Computed values

When rhombohedral Sc₄Pd₂NiZn (112̄0) (R3̄m) (d_slab = 9.2 Å) is calculated with DFT (PBEsol), the specific surface energy is 1.34 J/m2.
We ran r²SCAN+rVV10 on orthorhombic Ni₅GeAs₂ (001) (Immm) (d_slab = 5.6 Å) and found that its specific surface energy is 1.51 J/m2.
We ran SOGGA on the (110) surface of CaMg5La4 (P4/mmm) (11.1 Å film) (remark: doubtful: it includes the strain energy of another functional's geometry) and found that its specific surface energy is 0.87 J/m2.
We ran SevenNet-l3i5 (machine-learned potential) on monoclinic Sc₆SiSe₅ (010) (C2/m) (d_slab = 11.5 Å) and found that its specific surface energy is 0.65 J/m2.
We ran DFT (PBEsol) on tetragonal ordered CdS₀.₈Te₀.₂ (100) (I4̄m2) (d_slab = 8.5 Å) and found that its specific surface energy is 0.36 J/m2.
When the (110) surface of Ta4Rh (I4/m) (5.0 Å film) is calculated with MACE-MPA-0 (machine-learned potential), the specific surface energy is 2.82 J/m2.
We ran DFT (PBEsol) on monoclinic CoRhAs₂ (010) (P2₁/m) (d_slab = 7.0 Å) and found that its specific surface energy is 1.41 J/m2.
We ran PBEsol+D3(BJ) on monoclinic In₃Ga₂AsSb₄ (010) (Cm) (d_slab = 8.9 Å) (remark: doubtful: it includes the strain energy of another functional's geometry) and found that its specific surface energy is 0.74 J/m2.
When the (100) surface of SrPtZn (P4/nmm) (6.5 Å film) is calculated with r²SCAN+SOC, the specific surface energy is 0.89 J/m2.
When tetragonal K₂MnI₅ (100) (I4mm) (d_slab = 4.2 Å) is calculated with SevenNet-l3i5 (machine-learned potential), the specific surface energy is 0.05 J/m2.
We ran DFT (PBEsol) on tetragonal BaO₂ (100) (d_slab = 9.4 Å) and found that its specific surface energy is 1.05 J/m2.
When trigonal NaIrS₂ (101̄0) (P3̄m1) (d_slab = 9.4 Å) is calculated with vdW-DF3-opt2, the specific surface energy is 1.02 J/m2.